First-principles data

| compound | system | functional | remark | result |
|---|---|---|---|---|
| gaseous AlF3(PMe3)⁻ | doublet, in loosely held pieces, anion of: trifluoro(trimethylphosphine)aluminium | ωB97X-D3(BJ) | the ion is at best metastable | shortest Al-F distance 1.705 Å; Al-P distance 4.801 Å |
| gaseous AlF3(CO)⁺ | doublet, in loosely held pieces, cation of: carbonyltrifluoroaluminium | ωB97X-D3(BJ) | DFT may falsely share the charge between the ion's pieces | shortest Al-F distance 1.612 Å; Al-C distance 3.120 Å |